Computed values

Q: What does r2SCAN+rVV10+SOC give for a sheet of WSTe (R3m) (2 layers)?
A: The energy of cleavage is 0.38 J/m^2.